Simulation summary

Compound & Space group & Case & Method & Electronic density of states near the Fermi level (within about 0.2 eV) [states/eV per atom] \\
\hline
PdPtTe2 & P21/m & (010) surface, 8.0 Å film & DFT-PBEsol & 0.415 \\